First-principles data

the reaction cyclo[C(CH2CH3)CH2CH2CHCH]* → EtCpH* + H* on Mo(110) (EtCpH: 1-ethylcyclopentadiene) was studied in harmonic transition-state theory on rev-vdW-DF2 (remark: this method missed its lab check on barriers), where its log10 of the forward rate constant in s⁻¹ at 200 °C equals 12.1, its log10 of the forward rate constant in s⁻¹ at 300 °C equals 12.3, its log10 of the forward rate constant in s⁻¹ at 400 °C equals 12.5 and its log10 of the reverse rate constant in s⁻¹ at 300 °C, per site at unit coverages equals 6.9.
Within harmonic transition-state theory on RPBE//rev-vdW-DF2, the reaction cyclo[C(CH(CH3)2)CHCH2C(CH3)CHCH]* → cymene* + H* on Ru(0001) (cymene: p-cymene) is found to have a log10 of the forward rate constant in s⁻¹ at 200 °C of 9.6, a log10 of the forward rate constant in s⁻¹ at 300 °C of 10.3, a log10 of the forward rate constant in s⁻¹ at 400 °C of 10.8 and a log10 of the reverse rate constant in s⁻¹ at 300 °C, per site at unit coverages of 3.5.
the reaction Rh(cod)(Cp)* → Rh(cyclo[CH2CH2CHCHCH2CHCHCH])(Cp)* + H* on Rh(111) precovered with 7.6 O per nm² (1.57 nm² cell, cod: 1,5-cyclooctadiene) was studied in harmonic transition-state theory on r²SCAN+rVV10//rev-vdW-DF2 (remark: the same calculation in rev-vdW-DF2 missed its lab check on clean surfaces' barriers; the layer rearranges into a higher form than its reference, and a lower one may exist; the search may have missed a lower arrangement of the layer; the slab's lower magnetic state isn't used; may be too fast, as any rise to the separated fragments isn't counted), where its log10 of the forward rate constant in s⁻¹ at 200 °C equals 6.5, its log10 of the forward rate constant in s⁻¹ at 300 °C equals 7.8 and its log10 of the forward rate constant in s⁻¹ at 400 °C equals 8.7.
scission of Si<sub>2</sub>H<sub>6</sub>* into SiH<sub>3</sub>SiH<sub>2</sub>* and H* on the (100) face of the δ phase of Ni<sub>2</sub>Si terminated by Ni (axes b < a < c) was studied in harmonic transition-state theory on RPBE//rev-vdW-DF2 (remark: it probably has a faster way to split), where its log10 of the forward rate constant in s⁻¹ at 200 °C equals 12.9, its log10 of the forward rate constant in s⁻¹ at 300 °C equals 13.0, its log10 of the forward rate constant in s⁻¹ at 400 °C equals 13.0 and its log10 γ at 300 °C, γ = reaction probability per gas-surface collision equals 0.0.
Within harmonic transition-state theory on optB88-vdW//rev-vdW-DF2, the reaction PF<sub>2</sub>* → PF* + F* on Ru/Si-terminated CsCl-type RuSi(110) (remark: the same calculation in rev-vdW-DF2 missed its lab check on barriers) is found to have a log10 of the forward rate constant in s⁻¹ at 200 °C of 4.8, a log10 of the forward rate constant in s⁻¹ at 300 °C of 6.2, a log10 of the forward rate constant in s⁻¹ at 400 °C of 7.2 and a log10 of the reverse rate constant in s⁻¹ at 300 °C, per site at unit coverages of 6.0.
the formation of CH<sub>3</sub>* and SiH* from SiHCH<sub>3</sub>* on (10-11)-oriented hexagonal MoSi<sub>2</sub> with a terminating Si layer was studied in harmonic transition-state theory on r²SCAN+rVV10//rev-vdW-DF2 (remark: the same calculation in rev-vdW-DF2 missed its lab check on barriers), where its log10 of the forward rate constant in s⁻¹ at 200 °C equals 0.5, its log10 of the forward rate constant in s⁻¹ at 300 °C equals 2.6, its log10 of the forward rate constant in s⁻¹ at 400 °C equals 4.1 and its log10 of the reverse rate constant in s⁻¹ at 300 °C, per site at unit coverages equals 0.4.
Within harmonic transition-state theory on optB88-vdW//rev-vdW-DF2, BHOC(CF<sub>3</sub>)(CHC(CF<sub>3</sub>)(O))* → BOC(CF<sub>3</sub>)(CHC(CF<sub>3</sub>)(O))* + H* on Ir(111) (remark: the same calculation in rev-vdW-DF2 missed its lab check on barriers; the barrier may be too low, as DFT didn't follow the whole path) is found to have a log10 of the forward rate constant in s⁻¹ at 200 °C of 9.8, a log10 of the forward rate constant in s⁻¹ at 300 °C of 10.3, a log10 of the forward rate constant in s⁻¹ at 400 °C of 10.6 and a log10 of the reverse rate constant in s⁻¹ at 300 °C, per site at unit coverages of 5.8.
Within harmonic transition-state theory on optB88-vdW//rev-vdW-DF2, the reaction SiH3I* → SiH3* + I* on Si-terminated tetragonal WSi2(112) (remark: the same calculation in rev-vdW-DF2 missed its lab check on barriers) is found to have a log10 of the forward rate constant in s⁻¹ at 200 °C of 10.5, a log10 of the forward rate constant in s⁻¹ at 300 °C of 10.7, a log10 of the forward rate constant in s⁻¹ at 400 °C of 10.9, a log10 of the reverse rate constant in s⁻¹ at 300 °C, per site at unit coverages of -0.9 and a log10 γ at 300 °C, γ = reaction probability per gas-surface collision of -0.6.
Within harmonic transition-state theory on optB88-vdW//rev-vdW-DF2, decomposition of adsorbed CH<sub>2</sub>C(O)O to adsorbed CH<sub>2</sub> and adsorbed CO<sub>2</sub> on the Cu(111) surface (remark: the same calculation in rev-vdW-DF2 missed its lab check on barriers) is found to have a log10 of the forward rate constant in s⁻¹ at 200 °C of 3.1, a log10 of the forward rate constant in s⁻¹ at 300 °C of 5.1, a log10 of the forward rate constant in s⁻¹ at 400 °C of 6.5 and a log10 of the reverse rate constant in s⁻¹ at 300 °C, per site at unit coverages of 6.2.
Within harmonic transition-state theory on RPBE//rev-vdW-DF2, CH<sub>3</sub>CH<sub>2</sub>CH<sub>2</sub>C* dissociation into CH<sub>3</sub>CH<sub>2</sub>CHC* and H* on the Si-terminated C49-TiSi<sub>2</sub>(021) surface (a < c < b) is found to have a log10 of the forward rate constant in s⁻¹ at 200 °C of 0.3, a log10 of the forward rate constant in s⁻¹ at 300 °C of 2.4, a log10 of the forward rate constant in s⁻¹ at 400 °C of 3.9 and a log10 of the reverse rate constant in s⁻¹ at 300 °C, per site at unit coverages of 5.2.
Within harmonic transition-state theory on RPBE//rev-vdW-DF2, the reaction CH3N(CH3)CH2CHN(CH2)CH3* → CH3N(CH3)CH2CN(CH2)CH3* + H* on Si-terminated NiSi2(111) is found to have a log10 of the forward rate constant in s⁻¹ at 200 °C of -1.3, a log10 of the forward rate constant in s⁻¹ at 300 °C of 1.1, a log10 of the forward rate constant in s⁻¹ at 400 °C of 2.8 and a log10 of the reverse rate constant in s⁻¹ at 300 °C, per site at unit coverages of 2.8.
CH<sub>3</sub>I* dissociation to CH<sub>3</sub>* and I* on the Mo/N termination of β-Mo<sub>2</sub>N(001) was studied in harmonic transition-state theory on optB88-vdW//rev-vdW-DF2 (remark: the same calculation in rev-vdW-DF2 missed its lab check on barriers), where its log10 of the forward rate constant in s⁻¹ at 200 °C equals 10.9, its log10 of the forward rate constant in s⁻¹ at 300 °C equals 11.3, its log10 of the forward rate constant in s⁻¹ at 400 °C equals 11.6, its log10 of the reverse rate constant in s⁻¹ at 300 °C, per site at unit coverages equals -5.7 and its log10 γ at 300 °C, γ = reaction probability per gas-surface collision equals 0.0.
Al(CH<sub>3</sub>)<sub>3</sub>Cl_ads → Al(CH<sub>3</sub>)<sub>3</sub>_ads + Cl_ads on aluminum-terminated Al<sub>3</sub>Ti(110) was studied in harmonic transition-state theory on rev-vdW-DF2 (remark: this method missed its lab check on barriers; only an estimate, as no saddle converged), where its log10 of the forward rate constant in s⁻¹ at 200 °C equals 11.2, its log10 of the forward rate constant in s⁻¹ at 300 °C equals 11.7, its log10 of the forward rate constant in s⁻¹ at 400 °C equals 12.0 and its log10 of the reverse rate constant in s⁻¹ at 300 °C, per site at unit coverages equals 10.1.
Within harmonic transition-state theory on rev-vdW-DF2, the surface reaction AlH(CH<sub>3</sub>)<sub>2</sub>(a) → AlH(CH<sub>3</sub>)(a) + CH<sub>3</sub>(a) over Al-terminated TiAl(110) (γ phase) (remark: this method missed its lab check on barriers; only an estimate, as no saddle converged) is found to have a log10 of the forward rate constant in s⁻¹ at 200 °C of 9.3, a log10 of the forward rate constant in s⁻¹ at 300 °C of 9.9, a log10 of the forward rate constant in s⁻¹ at 400 °C of 10.3, a log10 of the reverse rate constant in s⁻¹ at 300 °C, per site at unit coverages of 9.8 and a log10 γ at 300 °C, γ = reaction probability per gas-surface collision of 0.0.